AgRh(SO4)2 (C2/m) / r²SCAN / distance to the next valence band: 0.36 eV
Sr2Zn2AsP2 (C2/m) / r²SCAN / distance to the next valence band: 0.60 eV
C2H14N2O16P4Sc2 (P2/c) / r²SCAN+rVV10 / distance to the next valence band: 0.00 eV
Rb2CeBr4F2 (C2/m) / r²SCAN+rVV10 / distance to the next valence band: 0.23 eV